Formula; Case; Method; Remark; Result
substitutional Mg on Ge or Si sites at the Si0.5Ge0.5/Si(111) interface; 1.95×10¹⁴ per cm²; HSE06; the alloy is an ordered stand-in; "energy relative to the main interface site (in place of Si, in the interior of Si) 0.52 eV; energy relative to the main interface site (in place of Si, in the first atomic layer of Si0.5Ge0.5) 0.02 eV; energy relative to the main interface site (in place of Si, in the second atomic layer of Si0.5Ge0.5) 0.00 eV; energy relative to the main interface site (in place of Si, in the interior of Si0.5Ge0.5) -0.05 eV"
Mo2C contact on diamond(001); -; r2SCAN; -; interface energy 4.56 J/m²
W in place of Ti at the interface of C49-TiSi2(131) on Si(111); 1.3×10¹⁴ per cm²; r2SCAN; "an idealized interface; this method failed its lab check"; "energy relative to the main interface site (as an interstitial, in the interior of Si) 4.50 eV; energy relative to the main interface site (in place of Ti, in the first atomic layer of C49-TiSi2) 0.00 eV; energy relative to the main interface site (in place of Ti, in the interior of C49-TiSi2) 1.27 eV"
P in place of N at the interface of AlN on GaN(0001); 2.85×10¹⁴ per cm²; r2SCAN; -; "segregation energy (from the interior of GaN) 0.00 eV; segregation energy (from the interior of AlN) -1.51 eV; partition energy (inside AlN less inside GaN) 1.51 eV"